Computed values

Calculations on the (010) facet of tantalum oxynitride [Pca21] with DFT (r2SCAN) yield a surface formation energy of 1.57 J m-2.